SevenNet-l3i5 (machine-learned potential) gives an Ag₄Cu(110) slab [Pmmm] (9.1 Å film) an E_surf of 0.71 J/m².

MACE-MPA-0+D3(BJ) (machine-learned potential) predicts that a β-BaF₆Zr(110) slab (9.5 Å film) has an E_surf of 0.52 J/m².

r2SCAN+SOC predicts that a Ge₂IrTi₂(100) slab [P4/mnc] (12.8 Å film) (remark: doubtful: it includes the strain energy of another functional's geometry) has an E_surf of 1.55 J/m².

DFT-PBEsol gives a Nb₂Si₆Ta(001) slab [C222] (13.1 Å film) an E_surf of 2.49 J/m².

DFT-PBEsol gives an O₂SnZn(010) slab [Pm] (11.9 Å film) an E_surf of 0.61 J/m².

DFT (LDA) gives a Ge₂Ni₆Si(10-10) slab [P-62m] (11.1 Å film) (remark: doubtful: it includes the strain energy of another functional's geometry) an E_surf of 2.24 J/m².

PET-MAD-S 1.6 (machine-learned potential) predicts that an Al₂MgZn₂(100) slab [I4/mmm] (7.7 Å film) has an E_surf of 1.10 J/m².

DFT-HSE06 predicts that the (11-20) surface of BaLaAu4 [P6/mmm] (4.8 Å film) (remark: doubtful: it includes the strain energy of another functional's geometry) has an E_surf of 0.75 J/m².

PET-OMat-S (machine-learned potential) predicts that an AuCNb₂(11-20) slab [R3m] (7.8 Å film) has an E_surf of 2.10 J/m².

DFT-PBEsol predicts that a BiPSr₂Zn(010) slab [P2₁/m] (4.5 Å film) has an E_surf of 0.71 J/m².

WC gives an epsilon-NTa(10-10) slab [P-62m] (16.5 Å film) (remark: doubtful: it includes the strain energy of another functional's geometry) an E_surf of 2.93 J/m².

r2SCAN+SOC predicts that a RuSiZn₂(10-10) slab [P6₃/mmc] (10.3 Å film) has an E_surf of 1.96 J/m².

DFT-PBEsol gives the (010) surface of Ti2TaMo6 [C2/m] (13.2 Å film) an E_surf of 2.98 J/m².

PET-MAD-S 1.6+D3(BJ) (machine-learned potential) predicts that an Ag₂KO₄V(100) slab [I-42m] (14.5 Å film) has an E_surf of 0.54 J/m².

DFT-HSE06 gives a C₂Hf₄N₃Nb(110) slab [I4mm] (4.5 Å film) (remark: doubtful: it includes the strain energy of another functional's geometry) an E_surf of 1.74 J/m².

optB88-vdW gives the (100) surface of SrAu2Ag2 [I4/mmm] (8.3 Å film) (remark: doubtful: it includes the strain energy of another functional's geometry) an E_surf of 0.99 J/m².